DFT results

| Formula | Symmetry | Theory | Maximum zone-centre vibrational frequency of the computational cell [cm^-1] |
|---|---|---|---|
| tetragonal Mo₂ZnCaO₈ | I4̄ | PBEsol | 864.6 |